| formula | case | functional | remark | shortest bond length Rh-Rh [Å] | longest bond length Rh-Rh [Å] | bond length Rh-P (to the adsorbate) [Å] |
|---|---|---|---|---|---|---|
| bare Rh(111) | surface Rh atom (bonded to 9 Rh, and to P of the adsorbate; level with the adsorbate-free surface's top heavy atom; one of 2 alike) beside reacted PCl3 (split into P (on Rh) and 3 × Cl (on Rh)), coverage 1.01 per nm² | r2SCAN+rVV10 | other products may be lower | 2.63 | 2.78 | 2.21 |